DFT results

| formula | symmetry | system | method | remark | electronic DOS in a window of about ±0.4 eV centered on the Fermi energy [states/eV per atom] |
|---|---|---|---|---|---|
| Sc$_2$RuAl$_3$ | P6$_3$/mmc | Cd at the Al position (Cd$_\text{Al}$), dopant: Cd, 5.56% | SG4 | doubtful: the average over energy may be far from the value at the Fermi level itself, and can even change the other way | 0.644 |
| CoSe | P$\bar{3}$m1 | neutral Co interstitial (Co$_\text{i}$), 36-atom host supercell | r2SCAN+rVV10 | - | 0.909 |
| Ca$_4$Cu$_3$Al | Pmm2 | Pt at the Cu position (Pt$_\text{Cu}$) (site 1 of 3), 1/12 substitution | DFT (r2SCAN) | - | 0.611 |
| La4GeAs2 | I-42d | Sb substituting for As, 1 in 8 | DFT-PBEsol | - | 0.786 |